Simulation summary

Within PBEsol on r2SCAN+rVV10 geometries, a free-standing (110) film of 2 cation layers cut from rutile (P42/mnm) TiO2 (bare) (remark: not checked against measurements) is found to have a specific surface energy (mean of both faces) of 0.43 J/m^2 and an absolute vacuum-level difference between the two surfaces of 0.00 eV.